DFT results

1. BaAg₂ in P6/mmm, (112̄0) facet, 12.0 Å film: DFT-PBEsol surface formation energy 0.70 J m⁻²
2. Nb2Rh3Zn in P4/mmm, (110) surface, 6.1 Å film: DFT (LDA) (remark: doubtful: it includes the strain energy of another functional's geometry) surface formation energy 2.70 J m⁻²
3. Cs2KIrH6 in Fm-3m, (110) surface, 9.3 Å film: DFT-PBEsol surface formation energy 0.34 J m⁻²
4. RbSnInCl6 in P312, (11-20) surface, 7.0 Å film: PET-OMAD-S (machine-learned potential) surface formation energy 0.07 J m⁻²